Al2Ga2TeSSe4 (Pm) was studied in PET-MAD-S 1.6+D3(BJ) (machine-learned potential), where its bulk modulus B equals 40 GPa.